Computed values

orthorhombic Mg₂ZnO₃ (Cmmm, no. 65), (010) face, 6.4 Å slab
functional: WC
ionisation energy: 4.5 eV

platinum digermanide (PtGe₂), (110)-cut slab, thickness ≈ 11 Å, Pd substituted for the outermost Pt
functional: HSE06 hybrid DFT
remark: doubtful
WF: 4.7 eV

Nb4VGa3 (I4/mcm), (100) surface, 10.1 Å film
functional: r2SCAN meta-GGA
electronic density of states near the Fermi level (within about 0.2 eV): 0.879 states/eV per atom

monoclinic ordered Sn₀.₅Ge₆.₅C (Cm, no. 8), neutral vacancy on the Ge sublattice (site 13 of 13), 48-atom simulation cell
functional: GFN1-xTB (tight binding)
remark: doubtful: a label or description may not fit the structure that was computed
electronic density of states near the Fermi level (within about 0.4 eV): 0.184 states/eV per atom

orthorhombic YHf₂N₃ (Immm, no. 71), neutral Hf-on-Y antisite defect, 30-atom simulation cell
functional: HSE06 hybrid DFT
electronic density of states near the Fermi level (within about 0.4 eV): 0.232 states/eV per atom

trigonal LiCeCu₂P₂ (P3̄m1, no. 164)
functional: DFT (PBEsol)
volume: 15 Å³ per atom

hexagonal La₃CSb (P6₃/mmc, no. 194), (101̄0) face, 18.1 Å slab
functional: HSE06 hybrid DFT
remark: doubtful: it includes the strain energy of another functional's geometry
E_surf: 0.5 J/m²

triclinic AsNbO₄ (P1̄, no. 2), neutral Cu interstitial defect, 36-atom simulation cell
functional: r²SCAN+D3(BJ)
remark: doubtful
net μ_spin per cell: 1 μB

trigonal MgLaPd₂Ge₂ (P3̄m1, no. 164), (101̄0) face, 15.0 Å slab
functional: optB86b-vdW
WF: 4.5 eV

monoclinic Ba₂Hf₃O₈ (C2/m, no. 12), O-site S (site 1 of 3), 1 in every 16 substituted
functional: HSE06 hybrid DFT
a: 12.40 angstrom
lattice parameter b: 6.598 angstrom
unit-cell parameter c: 5.574 angstrom
average distance from the dopant site to its 3 nearest neighbors: 2.628 angstrom
change in average atomic volume: 3.029 %

tetragonal NaCdPS₄ (I4̄, no. 82)
functional: DFT (PBEsol)
directionally averaged hole effective mass (harmonic mean): 1.579 m_e
elastic stiffness constant C11: 35.03 GPa
elastic stiffness constant C12: 19.60 GPa
elastic stiffness constant C13: 21.92 GPa
elastic stiffness constant C33: 27.79 GPa

tetragonal RuPd₂NiGe₂ (P4₂/nmc, no. 137)
functional: PET-OMat-S (machine-learned potential)
wavenumber of the lowest-lying optical phonon at the Brillouin zone centre (negative if imaginary): 32.54 cm⁻¹